Calculated properties

| Compound | Space group | Case | Theory | Remark | Result |
|---|---|---|---|---|---|
| Cl-terminated Si(001)-(2×1) | - | reaction SiCl2(g) + Cl* → SiCl3* (insertion in a surface bond) at a surface Ge atom next to Si, in-plane supercell area 2.36 nm² | r2SCAN+rVV10 | not checked against measurements | adsorption energy before reaction, E(adsorbed) − E(separated) -0.32 eV; energy change on going from the separated reactants to the product -2.05 eV |
| reaction Ni(CH3N(CH3)CH2C(CH3)O)(dmap)* → Ni(dmap)* + CH3N(CH3)CH2C(CH3)O* on Ni(111) | - | dmap: 1-dimethylamino-2-propoxide | r2SCAN+rVV10//rev-vdW-DF2 | the same calculation in rev-vdW-DF2 missed its lab check; no saddle was found on the path | barrier along the proposed path, relative to the adsorbed reactant 0.33 eV |
| CuI | P63mc | - | RPBE//rev-vdW-DF2 | not checked against measurements | heat of formation (from solid Cu and I₂ gas) -0.2 eV per atom |
| silicon-I | - | substitutional aluminum impurity next to a lattice vacancy, spin-polarized, total moment 1 μB at charge state 0 and 2 μB at charge state -1 | DFT-HSE06 | the spin is unsure; such values missed their lab check | E_rel (q = 0, from the q = -1 geometry) 0.04 eV; S (q = 0, from the q = -1 geometry) 4.5; effective phonon energy at charge 0, 0/-1 configuration coordinate 9 meV; E_rel (q = -1, from the q = 0 geometry) 0.09 eV; S (q = -1, from the q = 0 geometry) 7.2; effective phonon energy at charge -1, 0/-1 configuration coordinate 12 meV |
| cassiterite (tin dioxide) | - | magnesium atom occupying a tin lattice site, charge state -2, free-carrier scattering neglected, defect concentration 1 × 10²⁰ cm⁻³, directionally averaged | PBEsol (partly with r2SCAN force constants) + T-matrix and Boltzmann transport | the same calculation in r2SCAN missed its lab check on dopants that give free carriers; the defect's scattering is probably a little low | lattice thermal conductivity κL at room temperature for a boundary mean free path of 20 nm 9.35 W m⁻¹ K⁻¹; lattice thermal conductivity κL at room temperature for a boundary mean free path of 100 nm 16.5 W m⁻¹ K⁻¹; lattice thermal conductivity κL at room temperature for a boundary mean free path of 1000 nm 24.8 W m⁻¹ K⁻¹ |
| Au3Zr | Pmmn, orthorhombic | with b the longer of the a and b axes | DFT-PBEsol | not checked against measurements | (ρ₀λ)_a, constant mean free path 17.3 ×10⁻¹⁶ Ω m²; product of bulk resistivity and electron mean free path for current along b, with constant mean free path 9.13 ×10⁻¹⁶ Ω m²; c-axis ρ₀λ figure of merit in the constant-mean-free-path approximation 20.5 ×10⁻¹⁶ Ω m²; direction-averaged ρ₀λ product (constant mean free path approximation) 13.9 ×10⁻¹⁶ Ω m² |
| the gas-phase insertion IrH(CO)4 + SiH2 → Ir(SiH3)(CO)4 | - | - | PW6B95-D3(BJ)//ωB97X-D3(BJ) | the same calculation in ωB97M-V missed its lab check on transition metals' reaction enthalpies | enthalpy of reaction at 298 K -267.8 kJ mol⁻¹ |
| amorphous InGaZnO4 of low density (5.53 g/cm³) | - | O atom (neighbours Ga at 1.83 Å (which has 4 O), Ga at 1.83 Å (4 O), In at 2.08 Å (5 O)), defect-free, quenched sample 4, 1 eV broadening, energy scale calibrated to ZnO's measured peak | r2SCAN with a full core hole | not checked against measurements; a learned potential made the glass | O K-edge peak absorption cross section (single peak) 1.17 Mb |
| orthorhombic Hf0.5Zr0.5O2 capacitor with W(001) electrodes | - | O atom (bonded to 1 Hf at 1.94 Å and 1 Zr at 2.11 Å with an angle of 152°; 4.1 Å into the orthorhombic Hf0.5Zr0.5O2 from the electrode's outer plane that the polarization points away from) in a stack | DFT-r2SCAN | one small model of the interface | Bader atomic charge QB(O) in the electronic ground state -1.29 e; electron gain on the core-hole atom in bands within about 1 eV of the Fermi level -0.02 |
| a-InGaO (In:Ga = 3:1) | - | O atom (neighbours In at 2.00 Å (which has 5 O), In at 2.07 Å (5 O), In at 2.10 Å (6 O)), sample 2, generated by quenching, no defect introduced, smeared by 1 eV, energy axis anchored to the peak position measured for ZnO | LAK with a full core hole on r2SCAN geometries | not checked against measurements; a learned potential made the glass | O K-edge XAS peak cross-section (1st of 2 peaks) 1.05 Mb; O K-edge absorption cross section at the 2nd of 2 peaks 0.87 Mb |
| an isolated pair of neutral Mg and In atoms | - | lowest electronic state found, positive if the In end is positive | scalar-relativistic r2SCAN | - | dipole moment at R = 0.2 Å -1.05 D; dipole moment at R = 0.25 Å -1.91 D; dipole moment at R = 0.3 Å 0.50 D; dipole moment at R = 0.35 Å -0.42 D; dipole moment at R = 0.4 Å 0.04 D; dipole moment at R = 0.45 Å 0.43 D |
| bare Co(0001) slab | - | Mo atom (in Cl3Mo; bonded to 3 Cl, and to 2 Co of the surface) of the adsorbed product of the step MoCl4* → MoCl3* + Cl* (earlier: MoCl5 dissociates at its bond to Cl), θ = 1.19 nm⁻² | r2SCAN+rVV10 | the product may have lower forms | smallest bonded Mo–Cl distance 2.29 Å; largest bonded Mo–Cl distance 2.34 Å; length of the shortest bond from molybdenum to surface cobalt 2.23 Å; longest Mo–Co(surf) bond length 3.04 Å; height above the topmost non-hydrogen atom of the adsorbate-free surface 2.1 Å |
| hydroxylated monoclinic HfO2(-111), with 2.3 terminal OH and 2.3 bridging OH per nm² | - | O atom (bonded to H and C; accepting an H bond from O) of intact adsorbed hexafluoroacetylacetone (enol), coverage 0.76 per nm² | r2SCAN ΔSCF on r2SCAN+rVV10 geometries | not checked against measurements; at best metastable, as a reacted form is lower; a bond of the surface opens | core-level O 1s binding-energy shift (relative to O bonded to H and C in gaseous Hhfac) -1.68 eV; initial-state part of the O 1s shift (relative to O bonded to H and C in gaseous Hhfac) -0.70 eV; final-state (screening) part of the O 1s shift (relative to O bonded to H and C in gaseous Hhfac) -0.98 eV |
| amorphous In-Ga-Zn oxide (In:Ga:Zn = 2:3:1) | - | Ga atom (neighbours O at 1.84, 1.84 and 1.94 Å; nearest metal Ga at 3.14 Å; 1.8 Å from the defect) with the most spin in its sphere at an O vacancy (charge +1; the missing O was bonded to 2 In and 1 Ga; nearest metals Ga at 1.8 Å, In at 2.5 Å, In at 2.5 Å, Zn at 2.9 Å and Ga at 3.0 Å) | LAK on r2SCAN geometries | a learned potential made the glass; it may ionize in a larger cell; this form is never the stable one in HSE06 | s-projected atomic spin population (PAW sphere) 0.139 electrons; p component of the local spin magnetization in the PAW sphere 0.099 electrons; local d spin magnetization in the PAW sphere 0.003 electrons |
| surface-hydroxylated α-Al2O3(0001) with bridge-bonded OH at an areal density of 15.3 nm⁻² | - | band of the O-H stretch of weakly hydrogen-bonded OH bonded to two Al (2 modes per cell) at the reacting site after the step O-H* + SiCl4 → O-SiCl3* + HCl, 1.4 nm² per periodic cell | DFT-PBEsol | not checked against measurements; the product may have lower forms | IR band intensity per simulation cell (electric field along the surface normal) 210 km/mol |
| the aqueous cleavage of the Si-Si bond of Si(GeH3)2(OH)-SiH3 (a cluster model of SiGe) by HF2⁻ | - | 3 further explicit waters, etchant at 1 mol/L, associative path | PBE0-D3(BJ)/SMD//B3LYP-D4 | this method missed its lab check | G(reactant complex) − G(separated reactants) at 25 °C 17.0 kJ mol⁻¹; G_rel of the 1st TS (Si–F formation with 2-fold H transfer, 25 °C, separated reactants as reference) 58.3 kJ mol⁻¹; relative Gibbs energy of intermediate 1 (adduct, 25 °C, separated reactants = 0) 43.5 kJ mol⁻¹; Gibbs energy change from the separated reactants to transition state 2 (Si–Si bond scission) at 25 °C 80.6 kJ mol⁻¹; G_rel of intermediate 2 after bond scission and attachment of a new group to the center (25 °C, reference: separated reactants) 73.7 kJ mol⁻¹; free energy of the product complex with respect to the isolated reactants at 25 °C -59.9 kJ mol⁻¹ |
| reaction Ir(C2H4)2(Cp)* + H* → Ir(C2H4)2* + CpH* on Al/Ir-terminated IrAl(110) | - | - | r2SCAN+rVV10//rev-vdW-DF2 | this method puts whole depositions too far uphill | reaction energy with each species adsorbed separately -2.41 eV |
| gaseous TaF5(NCMe)⁺ | - | doublet, rearranged, cation of: (acetonitrile)pentafluorotantalum | ωB97X-D3(BJ) | - | energy of zero-point vibrations 1.594 eV |
| gas-phase reaction SiMe3(OMe) → SiMe2(OMe) + Me | - | - | PBE0-D3(BJ) | - | bond dissociation enthalpy, ΔH_298 376.0 kJ mol⁻¹; ΔS_rxn at 298 K and 1 bar 170 J/(mol K) |
| Os(CH3COCHCOCH3)3 in solid form | - | molecular crystal (hypothetical), prototype: Ru analogue, space group: P21/c, f.u. per primitive cell: 4, disorder: approximated by an ordered model | rev-vdW-DF2 | - | mass density 2.007 g/cm^3; unique-axis lattice constant 7.427 Å |
| gas-phase reaction Hf(MeCp)2(CH3)2 + Si(NH2)4 → Hf(MeCp)2(CH3)(NH2) + Si(CH3)(NH2)3 | - | second reactant: a molecular model of an amino group; surface modeled: silicon nitride | PBE0-D3(BJ)//ωB97X-D3(BJ) | not checked against measurements | enthalpy of reaction at 298 K -34.4 kJ mol⁻¹ |
| gas-phase ligand-exchange reaction TiF4 + SiH2I2 → TiF3I + SiH2FI | - | - | ωB97X-D3(BJ) | - | newly formed Ti–I bond distance in product 1 2.52 Å; Ti–I Mayer bond order in the first product (new bond) 1.19; Hirshfeld charge q(Ti) in the first product 0.66 e; r_Si–F (new bond in product 2) 1.60 Å; Si-F Mayer BO (bond formed, product 2) 1.11; Hirshfeld charge on Si in the second product 0.39 e |
| zincite (zinc oxide) | - | carbon interstitial, at the lowest point of the migration energy curve | DFT-r2SCAN | a rival form or path lies close; not checked against measurements | lowest principal value of the defect elastic dipole, q = +2, Fermi energy at the valence-band maximum (expansion positive) 15.5 eV; middle eigenvalue of the elastic dipole tensor, charge state +2, EF at the valence band maximum (positive for lattice expansion) 20.3 eV; largest principal elastic dipole component, q = +2, Fermi level referenced to and set at the VBM (positive sign for lattice dilation) 28.6 eV |
| an extra Cs atom in amorphous SiO2 | - | charge +1, mean over cells | RPA on r2SCAN's orbitals | not checked against measurements; a learned potential made the glass; from 1 of 4 cells | change in the 10 Å migration barrier from the lowest site, relative to r2SCAN -0.04 eV |